DFT results

DFT (LDA) gives perovskite BaZrO3 with 2 Er for Zr and 1 O vacancy in 8 formula units (lowest arrangement found, stress-free, space group Pmm2, pseudocubic axes a ≤ b ≤ c) (remark: the same calculation in r2SCAN+rVV10 missed its lab check; the cell is polar, so this may be a frozen ferroelectric's response) a soft-mode frequency along a of 78 cm-1, a soft-mode frequency along b of 122 cm-1, a soft-mode frequency along c of 138 cm-1, a soft-mode share of the ionic permittivity along a of 0.11, a soft-mode share of the ionic permittivity along b of 0.20 and a soft-mode share of the ionic permittivity along c of 0.16.
DFT-PBEsol predicts that perovskite-type CaTiO$_{3}$ co-doped on the Ti sublattice with 1 Mg and 1 W per 8 formula units (most favorable arrangement found, cell and ions relaxed, space group P1, referred to pseudo-cubic axes a ≤ b ≤ c) (remark: the same calculation in r2SCAN+rVV10 missed its lab check; the cell is polar, so this may be a frozen ferroelectric's response) has a soft-mode frequency along a of 104 cm-1, a soft-mode frequency along b of 49 cm-1, a soft-mode frequency along c of 49 cm-1, a soft-mode share of the ionic permittivity along a of 0.12, a soft-mode share of the ionic permittivity along b of 0.54 and a soft-mode share of the ionic permittivity along c of 0.37.
DFT-PBEsol predicts that V-substituted TiO$_{2}$ (rutile phase, 4 V replacing Ti, 1 Ti vacancy, 16 f.u. cell) (most stable of the configurations tested, unstressed C2 structure, axes as in ideal rutile with a ≤ b) (remark: the same calculation in r2SCAN+rVV10 missed its lab check; functionals disagree on how polar it is; the cell is polar, so this may be a frozen ferroelectric's response; undoped rutile TiO2 comes out much too soft) has a soft-mode frequency along a of 40 cm-1, a soft-mode frequency along b of 40 cm-1, a soft-mode frequency along c of 88 cm-1, a soft-mode share of the ionic permittivity along a of 0.51, a soft-mode share of the ionic permittivity along b of 0.51 and a soft-mode share of the ionic permittivity along c of 0.26.
DFT (LDA) gives Mg-alloyed rock-salt BaO containing 1 Mg in place of Ba per 16 formula units (SG R3m, σ$_{ij}$ = 0, pseudocubic a ≤ b ≤ c) (remark: the same calculation in r2SCAN+rVV10 missed its lab check; the cell is polar, so this may be a frozen ferroelectric's response) a soft-mode frequency along a of 116 cm-1, a soft-mode frequency along b of 116 cm-1, a soft-mode frequency along c of 116 cm-1, a soft-mode share of the ionic permittivity along a of 0.46, a soft-mode share of the ionic permittivity along b of 0.46 and a soft-mode share of the ionic permittivity along c of 0.46.
r2SCAN+rVV10 predicts that a perovskite-type BaTiO$_{3}$/CaTiO$_{3}$ superlattice with (111) interfaces (stacking 2/2, all stresses relaxed, R3 structure, pc axes sorted a ≤ b ≤ c) (remark: this method missed its lab check; the cell is polar, so this may be a frozen ferroelectric's response) has a soft-mode frequency along a of 168 cm-1, a soft-mode frequency along b of 168 cm-1, a soft-mode frequency along c of 168 cm-1, a soft-mode share of the ionic permittivity along a of 0.22, a soft-mode share of the ionic permittivity along b of 0.22 and a soft-mode share of the ionic permittivity along c of 0.22.
r2SCAN+rVV10 predicts that perovskite-type CaTiO$_{3}$ containing 1 K on Ca sites and 1 Nb on Ti sites per 8 formula units (one SQS supercell relaxed to zero stress, P1 symmetry, pseudocubic a ≤ b ≤ c) (remark: this method missed its lab check; the perovskite cell's tilts and polarity may come from its cation order; the cell is polar, so this may be a frozen ferroelectric's response) has a soft-mode frequency along a of 79 cm-1, a soft-mode frequency along b of 79 cm-1, a soft-mode frequency along c of 98 cm-1, a soft-mode share of the ionic permittivity along a of 0.14, a soft-mode share of the ionic permittivity along b of 0.33 and a soft-mode share of the ionic permittivity along c of 0.11.
r2SCAN+rVV10 gives SrZrO$_{3}$ in the perovskite structure with 1 H_i and 1 Zr-site Y per 8 f.u. (most favorable arrangement found, cell and ions relaxed, space group P1, referred to pseudo-cubic axes a ≤ b ≤ c) (remark: this method missed its lab check; the cell is polar, so this may be a frozen ferroelectric's response) a soft-mode frequency along a of 219 cm-1, a soft-mode frequency along b of 216 cm-1, a soft-mode frequency along c of 68 cm-1, a soft-mode share of the ionic permittivity along a of 0.25, a soft-mode share of the ionic permittivity along b of 0.16 and a soft-mode share of the ionic permittivity along c of 0.12.
r2SCAN+rVV10 predicts that rock-salt MgO:Sc,Li with 2 Sc_Mg and 2 Li_Mg in 16 formula units (stress-free C2/m structure, most stable ordering found, pseudocubic frame with a ≤ b ≤ c) (remark: this method missed its lab check) has a soft-mode frequency along a of 361 cm-1, a soft-mode frequency along b of 383 cm-1, a soft-mode frequency along c of 383 cm-1, a soft-mode share of the ionic permittivity along a of 0.11, a soft-mode share of the ionic permittivity along b of 0.20 and a soft-mode share of the ionic permittivity along c of 0.20.
DFT (LDA) gives perovskite BaTiO$_{3}$ with 1 Ba replaced by Y and 1 Ti by Al in a supercell of 8 formula units (a single stress-free quasirandom cell with Cm symmetry, pseudocubic lattice constants a ≤ b ≤ c) (remark: the same calculation in r2SCAN+rVV10 missed its lab check; the cell is polar, so this may be a frozen ferroelectric's response) a soft-mode frequency along a of 57 cm-1, a soft-mode frequency along b of 57 cm-1, a soft-mode frequency along c of 75 cm-1, a soft-mode share of the ionic permittivity along a of 0.36, a soft-mode share of the ionic permittivity along b of 0.36 and a soft-mode share of the ionic permittivity along c of 0.16.
DFT-PBEsol gives anatase-type TiO$_{2}$ with 4 substitutional V and 1 vacancy, all on the Ti sublattice, per 12-formula-unit cell (most stable configuration found, fully relaxed cell, P1 symmetry, ideal anatase axes with a ≤ b) (remark: the same calculation in r2SCAN+rVV10 missed its lab check; the cell is polar, so this may be a frozen ferroelectric's response) a soft-mode frequency along a of 67 cm-1, a soft-mode frequency along b of 235 cm-1, a soft-mode frequency along c of 338 cm-1, a soft-mode share of the ionic permittivity along a of 0.39, a soft-mode share of the ionic permittivity along b of 0.09 and a soft-mode share of the ionic permittivity along c of 0.10.
DFT-PBEsol predicts that perovskite BaTiO$_{3}$ with 1 Ba replaced by Nd and 1 Ti by Al in a supercell of 8 formula units (one quasirandom cell at its zero-stress lattice parameters, R3m space group, pseudocubic axes ordered a ≤ b ≤ c) (remark: the same calculation in r2SCAN+rVV10 missed its lab check; the cell is polar, so this may be a frozen ferroelectric's response) has a soft-mode frequency along a of 63 cm-1, a soft-mode frequency along b of 63 cm-1, a soft-mode frequency along c of 63 cm-1, a soft-mode share of the ionic permittivity along a of 0.28, a soft-mode share of the ionic permittivity along b of 0.28 and a soft-mode share of the ionic permittivity along c of 0.28.
DFT-PBEsol gives Ba-alloyed rock-salt CaO containing 8 Ba in place of Ca per 16 formula units (one SQS supercell relaxed to zero stress, P1 symmetry, pseudocubic a ≤ b ≤ c) (remark: the same calculation in r2SCAN+rVV10 missed its lab check) a soft-mode frequency along a of 144 cm-1, a soft-mode frequency along b of 151 cm-1, a soft-mode frequency along c of 166 cm-1, a soft-mode share of the ionic permittivity along a of 0.10, a soft-mode share of the ionic permittivity along b of 0.13 and a soft-mode share of the ionic permittivity along c of 0.13.
DFT-PBEsol predicts that rutile-structured TiO$_{2}$ with Ti-site co-substitution of 1 In and 1 Ta per 16-f.u. supercell (space group Cm, lowest-energy configuration sampled, fully relaxed at zero pressure, a ≤ b in the parent rutile frame) (remark: the same calculation in r2SCAN+rVV10 missed its lab check; the rutile cell can't hold a distortion that may lower it; functionals disagree on how polar it is; the cell is polar, so this may be a frozen ferroelectric's response; undoped rutile TiO2 comes out much too soft) has a soft-mode frequency along a of 41 cm-1, a soft-mode frequency along b of 41 cm-1, a soft-mode frequency along c of 92 cm-1, a soft-mode share of the ionic permittivity along a of 0.26, a soft-mode share of the ionic permittivity along b of 0.26 and a soft-mode share of the ionic permittivity along c of 0.22.
DFT-PBEsol predicts that perovskite-phase BaTiO$_{3}$ with 1 magnesium substituted for titanium and 1 oxygen vacancy for every 8 formula units (lowest-energy configuration found, zero stress, space group Cm, pseudocubic axes with a ≤ b ≤ c) (remark: the same calculation in r2SCAN+rVV10 missed its lab check; the cell is polar, so this may be a frozen ferroelectric's response) has a soft-mode frequency along a of 120 cm-1, a soft-mode frequency along b of 120 cm-1, a soft-mode frequency along c of 152 cm-1, a soft-mode share of the ionic permittivity along a of 0.14, a soft-mode share of the ionic permittivity along b of 0.14 and a soft-mode share of the ionic permittivity along c of 0.14.
DFT (LDA) predicts that BaZrO$_{3}$ in the perovskite structure with 1 H_i and 1 Zr-site Sc per 8 f.u. (unstressed, most stable arrangement identified, Pm space group, pseudo-cubic notation with a ≤ b ≤ c) (remark: the same calculation in r2SCAN+rVV10 missed its lab check) has a soft-mode frequency along a of 117 cm-1, a soft-mode frequency along b of 106 cm-1, a soft-mode frequency along c of 137 cm-1, a soft-mode share of the ionic permittivity along a of 0.15, a soft-mode share of the ionic permittivity along b of 0.22 and a soft-mode share of the ionic permittivity along c of 0.26.
r2SCAN+rVV10 predicts that rutile TiO2 with 1 La for Ti and 1 Sb for Ti in 16 formula units (lowest arrangement found, stress-free, space group P1, the ideal rutile cell's axes a ≤ b) (remark: this method missed its lab check; the rutile cell is partly reconstructed; the rutile cell can't hold a distortion that may lower it; the cell is polar, so this may be a frozen ferroelectric's response; undoped rutile TiO2 comes out much too soft) has a soft-mode frequency along a of 70 cm-1, a soft-mode frequency along b of 70 cm-1, a soft-mode frequency along c of 40 cm-1, a soft-mode share of the ionic permittivity along a of 0.12, a soft-mode share of the ionic permittivity along b of 0.13 and a soft-mode share of the ionic permittivity along c of 0.20.